reaction Al(N(CH3)2)(CH3)2* → Al(CH3)2* + N(CH3)2* on Mo(111) by harmonic transition-state theory on optB88-vdW//rev-vdW-DF2 (remark: the same calculation in rev-vdW-DF2 missed its lab check on barriers; only an estimate, as no saddle converged) → log10 of the forward rate constant in s⁻¹ (200 °C) 8.0, log10 of the forward rate constant in s⁻¹ (300 °C) 8.9, log10 of the forward rate constant in s⁻¹ (400 °C) 9.6, log10 of the backward rate constant in s⁻¹ (300 °C, per site at unit coverages) 9.9, log10 of the reaction probability per collision from the gas (300 °C) 0.0
surface reaction SiOC(CH3)(CHC(CH3)(O))(ads) → acac(ads) + Si(ads) on Ru(10-11), acac: acetylacetonate by harmonic transition-state theory on RPBE//rev-vdW-DF2 → log10 of the forward rate constant in s⁻¹ (200 °C) 3.9, log10 of the forward rate constant in s⁻¹ (300 °C) 5.6, log10 of the forward rate constant in s⁻¹ (400 °C) 6.8, log10 of the backward rate constant in s⁻¹ (300 °C, per site at unit coverages) 3.0
the reaction RhCl(PF3)2* → RhCl(PF3)* + PF3* on Rh(111) precovered with 2.5 Cl per nm², 1.57 nm² cell by harmonic transition-state theory on rev-vdW-DF2 (remark: this method missed its lab check on clean surfaces' barriers; it may split as it lands; no saddle, as the path falls straight to the products; may be too fast, as any rise to the separated fragments isn't counted) → log10 of the forward rate constant in s⁻¹ (200 °C) 12.3, log10 of the forward rate constant in s⁻¹ (300 °C) 12.3, log10 of the forward rate constant in s⁻¹ (400 °C) 12.3
reaction MoO2Cl2* + SiH3* → MoO2Cl* + SiH3Cl* on Si-terminated hexagonal MoSi2(10-11) by harmonic transition-state theory on r2SCAN+rVV10//rev-vdW-DF2 (remark: the same calculation in rev-vdW-DF2 missed its lab check on barriers; further bonds break past the saddle) → log10 of the forward rate constant in s⁻¹ (200 °C, per site at unit coverages) -0.8, log10 of the forward rate constant in s⁻¹ (300 °C, per site at unit coverages) 1.5, log10 of the forward rate constant in s⁻¹ (400 °C, per site at unit coverages) 3.2, log10 of the backward rate constant in s⁻¹ (300 °C, per site at unit coverages) 6.6